Computed values

HSE06 gives an N dangling bond (backed by three Ga) near the interface of Si$_{3}$N$_{4}$ on the polar faces of GaN (0.8 Å into the GaN from interface 2, the N face, (000-1), of GaN against Si3N4, total charge +1, reaction: N-H + H on an anion → bare N + H2) (remark: one path at one site in one model; the end was held apart, and is no minimum; a lower spin state wasn't relaxed; not checked against measurements) an energy of the final state relative to the neutral dangling bond alone, H2 in the gas and a hole at the valence edge of GaN of -0.17 eV. r2SCAN predicts that a three-Ga-backed N dangling-bond trap near the Al$_{2}$O$_{3}$-on-GaN(0001) interface (1.0 Å into the GaN from interface 2, the N face, (000-1), of GaN against Al2O3, total charge +1, reaction: among the atoms of N-H + H on an anion, a step that breaks N-H, O-H, Al-O, Al-O and Al-O and forms N-H, O-Al and O-H) (remark: one path at one site in one model; not checked against measurements) has an energy of the final state relative to the neutral dangling bond alone, H2 in the gas and a hole at the valence edge of GaN of -3.36 eV.